DFT results

crystal, theory, interface energy [J/m^2]
HfSi2 on top of BeTe(001), r2SCAN, 0.446
Ho on top of In2AsP(110), r2SCAN, -3.94